Simulation summary

crystal	space group	case	functional	ionization energy [eV]
ordered In$_{0.5}$Al$_{0.5}$P (010)	Cm, monoclinic	slab thickness = 6.0 Å	PBEsol	5.64